Computed values

The band of the Si-H stretch of SiH bonded to three Si (one mode per cell) at the reacting site after the step SiH3CH3(g) → SiH2CH3* + H* (at the two atoms of one dimer (bare Si and bare Si)) on clean 2×1-reconstructed Si(001) surface (2.4 nm² cell) was studied in r²SCAN+rVV10 (remark: not checked against measurements; this method's intensities are noisy on Si and Ge, and weak ones by twofold or more; the product may have lower forms), where its infrared intensity I⊥ (per cell, field perpendicular to the surface plane) equals 15 km/mol.

The band of the Si-O stretch of OH bonded to Si (mixed with the motion of the slab's own bonds; the lower in wavenumber of 2 such; one mode per cell) at the reacting site before the step O-Hf(C5H5)(NMe2)2* → O-HfH(C5H5)(NMe2)* + MeN=CH2 (earlier: HfCp(NMe2)3 binds at O-H and loses NMe2 as HNMe2) on low-cristobalite SiO2(101) (single-silanol coverage: 4.9 nm⁻²) (1.6 nm² cell) was studied in r²SCAN+rVV10 (remark: not checked against measurements), where its infrared intensity I⊥ (per cell, field perpendicular to the surface plane) equals 29 km/mol.

Within PBEsol, the band of the rock of NH2 bonded to Si (3 modes per cell) at the reacting site before the step N-H* + HfCp(NMe2)3 → N-Hf(C5H5)(NMe2)2* + HNMe2 on NH2/NH-terminated β-Si3N4(0001) (6.0 NH2 nm⁻², 6.0 NH nm⁻²) (1.5 nm² cell) (remark: not checked against measurements; rough, from few k-points) is found to have an integrated IR absorption intensity per cell, summed over both in-plane polarisations of 310 km/mol.